DFT results

Nb9Rb4O16(100) surface [No. 42] by r2SCAN meta-GGA -> surface energy per unit area 0.16 J/m^2
V4Cr2N7(10-12) surface [No. 187] by r2SCAN meta-GGA -> surface energy per unit area 2.62 J/m^2